Calculations on Mg4Y5La [P4/mmm] with r2SCAN yield a normalized volume derivative of the magnetic moment, (V/M)(dM/dV) of 2.49 and a bulk modulus B of 38.4 GPa. Calculations on Al2Zn7Sc3 [R-3m] with r2SCAN yield a normalized volume derivative of the magnetic moment, (V/M)(dM/dV) of 0.19 and a bulk modulus B of 92.1 GPa. Calculations on MnMoSrP2 [I-4m2] with r2SCAN yield a normalized volume derivative of the magnetic moment, (V/M)(dM/dV) of 0.54 and a bulk modulus B of 75.3 GPa. With r²SCAN+rVV10, we obtain for V2Te3 [C2/m] a normalized volume derivative of the magnetic moment, (V/M)(dM/dV) of 0.60 and a bulk modulus B of 53.7 GPa.